Relaxed structures from a DFT study of a 3-layer stack of α-In2Se3 (fourfold side down) in AbBcA CaAbC BcCaB stacking; sites lettered from the bottom, anions in capitals

They can include metastable forms, forms that only their symmetry keeps from distorting, and reference structures, such as a clean host or a free molecule. Many lattices were held, and may come from another functional.

A free-standing sheet (6 In and 9 Se atoms), relaxed in r2SCAN+rVV10:
15
Lattice="3.4881 -2.0138 0 3.4881 2.0138 0 0 0 41" pbc="T T F"
Se 0 0 7.249
In 2.325 0 8.486
Se 2.325 0 11.002
In 4.651 0 12.676
Se 0 0 13.999
Se 4.651 0 17.132
In 0 0 18.363
Se 0 0 20.881
In 2.325 0 22.551
Se 4.651 0 23.875
Se 2.325 0 27.009
In 4.651 0 28.241
Se 4.651 0 30.758
In 0 0 32.438
Se 2.325 0 33.761

A free-standing sheet (6 In and 9 Se atoms), relaxed in rev-vdW-DF2:
15
Lattice="3.5131 -2.0283 0 3.5131 2.0283 0 0 0 41" pbc="T T F"
Se 0 0 7.232
In 2.342 0 8.491
Se 2.342 0 11.039
In 4.684 0 12.708
Se 0 0 14.057
Se 4.684 0 17.093
In 0 0 18.349
Se 0 0 20.899
In 2.342 0 22.563
Se 4.684 0 23.914
Se 2.342 0 26.95
In 4.684 0 28.206
Se 4.684 0 30.755
In 0 0 32.432
Se 2.342 0 33.779

A free-standing sheet (6 In and 9 Se atoms), relaxed in optB86b-vdW:
15
Lattice="3.505 -2.0236 0 3.505 2.0236 0 0 0 41" pbc="T T F"
Se 0 0 7.23
In 2.337 0 8.493
Se 2.337 0 11.038
In 4.673 0 12.708
Se 0 0 14.058
Se 4.673 0 17.092
In 0 0 18.351
Se 0 0 20.898
In 2.337 0 22.563
Se 4.673 0 23.916
Se 2.337 0 26.949
In 4.673 0 28.208
Se 4.673 0 30.755
In 0 0 32.432
Se 2.337 0 33.781

A free-standing sheet (6 In and 9 Se atoms), relaxed in LDA:
15
Lattice="3.4482 -1.9908 0 3.4482 1.9908 0 0 0 41" pbc="T T F"
Se 0 0 7.531
In 2.299 0 8.768
Se 2.299 0 11.276
In 4.598 0 12.907
Se 0 0 14.238
Se 4.598 0 17.151
In 0 0 18.387
Se 0 0 20.898
In 2.299 0 22.524
Se 4.598 0 23.858
Se 2.299 0 26.77
In 4.598 0 28.006
Se 4.598 0 30.516
In 0 0 32.155
Se 2.299 0 33.481
